DFT-PBEsol run on tetragonal TaRuNiAl (P4mm) finished: formation energy = -0.45 eV/atom
PET-OMAD-S (machine-learned potential) run on cubic ordered Al0.25In0.75 (Pm-3m) finished: formation energy = 0.11 eV/atom
DFT-PBEsol run on Ta2AsP (P-6m2) finished: formation energy = -0.82 eV/atom
DFT-PBEsol run on hexagonal AlWC2 (P-6m2) finished: formation energy = 0.20 eV/atom
DFT-PBEsol run on trigonal InYNAs (P3m1) finished: formation energy = -0.74 eV/atom
optB88-vdW run on Ga2AlAs2Sb (I-4m2) finished: formation energy = -0.35 eV/atom
r2SCAN+SOC run on tetragonal Ti2NbCN2 (I4mm) (remark: doubtful: it includes the strain energy of another functional's geometry) finished: formation energy = -1.44 eV/atom
DFT-PBE run on orthorhombic NbMoN2 (Pmm2) (remark: doubtful: it includes the strain energy of another functional's geometry) finished: formation energy = -0.75 eV/atom
DFT-PBEsol run on rock-salt BaSe (Fm-3m) finished: formation energy = -2.07 eV/atom [expt.: formation enthalpy -89 kcal/mol (298.15 K)]
DFT-PBEsol run on trigonal CoRh2Al3 (P-3m1) finished: formation energy = -0.92 eV/atom
MACE-MPA-0 (machine-learned potential) run on hexagonal Mo2CGe (P63/mmc) finished: formation energy = -0.12 eV/atom
revPBE run on fluorite-type SiO2 finished: formation energy = -1.34 eV/atom [expt.: SiO2 (low quartz (α-quartz), P3121): formation enthalpy -910.9 kJ/mol (298 K)]
DFT-PBEsol run on rhombohedral Mg2PI (R-3m) finished: formation energy = -0.84 eV/atom
DFT (r2SCAN) run on tetragonal TiTaNb2C4 (I-4m2) finished: formation energy = -0.83 eV/atom
PET-OMat-S (machine-learned potential) run on orthorhombic In3NP2 (Imm2) finished: formation energy = -0.07 eV/atom
DFT (LDA) run on Ta2RuCu (I4/mmm) finished: formation energy = -0.06 eV/atom